DFT results

Cr2HfVN4 (R3m, rhombohedral), (11-20)-oriented surface, film thickness 6.0 Å by r2SCAN (remark: doubtful) -> ionization energy 3.90 eV